optB88-vdW//rev-vdW-DF2 gives the reaction Ru(C6H6)(tmm)* → Ru(CH2C(CH)CH2)(C6H6)* + H* on Ru(0001) precovered with 12.6 O per nm² (1.59 nm² cell, tmm: trimethylenemethane) (remark: the same calculation in rev-vdW-DF2 missed its lab check on clean surfaces' barriers; the barrier may be too low, as DFT didn't follow the whole path; it binds differently on the clean surface; the clean surface's cell may differ in width) an energy of the transition state less that on the clean surface, both relative to the gas of 1.05 eV.
optB88-vdW//rev-vdW-DF2 predicts that the reaction Mo(PhEt)2* + O* → Mo(cyclo[C(CHCH3)CHCHCHCHCH])(PhEt)* + OH* on Mo(110) precovered with 9.1 O per nm² (1.75 nm² cell, PhEt: ethylbenzene) (remark: the same calculation in rev-vdW-DF2 missed its lab check on clean surfaces' barriers; it binds differently on the clean surface; the clean surface's cell may differ in width) has an energy of the transition state less that on the clean surface, both relative to the gas of 1.57 eV.